Calculated properties

When ilmenite-type MgMnO3 (absolute temperature 300 K) is calculated with r2SCAN+U, the phononic part of the thermal conductivity for heat flow along the crystallographic a axis is 24 W/m·K, the κL along b is 24 W/m·K and the κ_lat (c axis) is 18 W/m·K.
When rhombohedral ZrNb3(PO4)6 [#146] is calculated with DFT-r2SCAN (remark: has imaginary modes; may be too low, without LO-TO splitting), the frequency of the highest phonon mode is 1252 cm^-1.
We ran HSE06+SOC on p-type carriers in monoclinic Y2SnSe4 [#12] and found that its S (600 K, doping 1e+18 cm⁻³) is 511 μV K⁻¹, its S (600 K, doping 1e+19 cm⁻³) is 316 μV K⁻¹, its S (600 K, doping 1e+20 cm⁻³) is 142 μV K⁻¹ and its S (600 K, doping 1e+21 cm⁻³) is 48 μV K⁻¹.
When Pt5InSi [P4/mmm] is calculated with PBEsol+SOC, the high-energy cut-off of the phonon spectrum is 46 meV.
We ran r2SCAN+SOC on electrons as charge carriers in triclinic LiAlMo2O8 [#2] (remark: The electrons are so heavy that they may hop rather than move in bands, which the calculation assumes) and found that its S (900 K, doping 1e+18 cm⁻³) is -841 μV K⁻¹, its S (900 K, doping 1e+19 cm⁻³) is -643 μV K⁻¹, its S (900 K, doping 1e+20 cm⁻³) is -444 μV K⁻¹ and its S (900 K, doping 1e+21 cm⁻³) is -248 μV K⁻¹.
We ran DFT-r2SCAN on orthorhombic Sr2Al2O5 [#46] and found that its conduction-band Fröhlich electron–phonon coupling constant is 2.47, its stabilisation energy of the electron polaron is 163 meV, its electron polaron effective mass is 0.81 m0, its Fröhlich electron-phonon coupling parameter for holes is 5.17, its binding energy E_pol of a hole polaron is 351 meV and its average LO phonon energy is 64 meV.
We ran DFT-r2SCAN on La4Cu4O4SeS3 [P4mm] and found that its low-frequency dielectric constant is 21.
When rhombohedral CaNi(CO3)2 [#148] is calculated with r2SCAN+U, the root-mean-square displacement of Ca along one axis at 0 K is 0.049 Å, the root-mean-square displacement of Ni along one axis at 0 K is 0.041 Å, the root-mean-square displacement of C along one axis at 0 K is 0.050 Å and the root-mean-square displacement of O along one axis at 0 K is 0.059 Å.
When cubic TiFeIrAl [#216] is calculated with DFT-r2SCAN, the average ion-clamped dielectric constant is 28.50.
We ran r2SCAN+SOC on electrons as charge carriers in monoclinic BaSiO3 [#15] and found that its peak thermoelectric power factor per relaxation time at room temperature is 2.9 ×10¹⁰ W/(m K² s), its peak thermoelectric power factor per relaxation time at 600 K is 7.9 ×10¹⁰ W/(m K² s) and its peak thermoelectric power factor per relaxation time at 900 K is 14 ×10¹⁰ W/(m K² s).
We ran r2SCAN+U on triclinic Lu2Co(SO4)2(TeO3)2 [#2] (absolute temperature 600 K) and found that its cubic anharmonic force as a percentage of the harmonic force at classical thermal displacements is 19, its percentage contribution of four-phonon processes to the scattering of heat-carrying phonons is 25 and its wave-like tunneling share of κL in percent is 33.
When pyrite IrO2 is calculated with DFT-r2SCAN, the average on-site force constant of Ir is 616 N/m and the average on-site force constant of O is 299 N/m.
We ran r2SCAN+rVV10 and r2SCAN on tetragonal Ag2CdSiSe4 [#121] and found that its frequency of the strongest Raman-active phonon is 220 cm^-1, its percent of the area under the Raman spectrum due to the strongest band is 41, its absolute Raman scattering efficiency of the strongest line is 3400 ×10⁻⁹ per cm per sr, its total Raman scattering efficiency is 8100 ×10⁻⁹ per cm per sr and its average ion-clamped dielectric constant is 7.22.
When Cs2PbO2 [P-1] (at 300 K) is calculated with r2SCAN+rVV10, the frequency at which the normalised accumulated lattice thermal conductivity for 100 nm crystallites reaches 50% is 25 cm^-1 and the frequency at which the normalised accumulated lattice thermal conductivity for 100 nm crystallites reaches 90% is 289 cm^-1.
When tetragonal NdRuAsO [#129] is calculated with r2SCAN+SOC (remark: The undoped crystal's own electrons and holes change the coefficient by 10 μV/K or more up to 10²¹ per cm³ at 300 K, up to 10²¹ at 600 K and up to 10²¹ at 900 K, and the second set's often at heavier doping and lower temperature too. Those values hang on the overlap, and on giving electrons and holes the same relaxation time. r2SCAN can close a real gap. In the DFT code and without spin-orbit coupling, HSE06 gives these bands no gap), the undoped conductivity σ divided by scattering time τ at room temperature is 140 ×10¹⁸ per Ω m s, the undoped conductivity σ divided by scattering time τ at 600 K is 140 ×10¹⁸ per Ω m s and the undoped conductivity σ divided by scattering time τ at 900 K is 140 ×10¹⁸ per Ω m s.
We ran r2SCAN+rVV10 and r2SCAN on monoclinic La4N2Te2Se [#12] and found that its wavenumber ν̃ of the most intense IR line is 471 cm^-1, its IR intensity of the most intense mode is 3402 km/mol, its combined IR intensity of all vibrational modes is 9205 km/mol and its ωLO,max is 569 cm^-1.